Mn2Ga2Se5, two-dimensional structure, two monolayers in the same orientation, selenium above gallium
functional: r2SCAN meta-GGA
remark: doubtful
spin polarization near the Fermi level: 72.11 %